Calculated properties

Calculations on an unsupported 7-cation-layer ZrO2 (001) slab cleaved from the monoclinic P21/c phase (no adsorbates) with r²SCAN+rVV10 (remark: not checked against measurements; the k-mesh can miss a band edge) yield an ionisation energy (mean of both faces) of 7.31 eV, a mean electron affinity of the two faces of 3.36 eV and a calculated band-gap energy (counting any surface states) of 3.95 eV.
With one-shot HSE06 on r²SCAN+rVV10 orbitals and geometries, we obtain for an unsupported 7-cation-layer Hf0.5Zr0.5O2 (100) slab cleaved from the monoclinic P21/c phase (plane-by-plane Hf/Zr ordering, uncovered surfaces) (remark: not checked against measurements; the k-mesh can miss a band edge) an ionisation energy on the higher-vacuum-level side of 8.22 eV, a depth of the valence band maximum below the lower of the two surface vacuum levels of 7.99 eV, a χ (face with higher E_vac) of 3.06 eV, a χ (surface with lower E_vac) of 2.83 eV and a calculated band-gap energy (counting any surface states) of 5.16 eV.
With r²SCAN+rVV10, we obtain for an unsupported 6-cation-layer HfO2 (010) slab cleaved from the monoclinic P21/c phase (+3% in-plane biaxial strain, unpassivated) (remark: not checked against measurements; the k-mesh can miss a band edge) an ionisation energy (mean of both faces) of 8.00 eV, a mean electron affinity of the two faces of 3.84 eV and a calculated band-gap energy (counting any surface states) of 4.17 eV.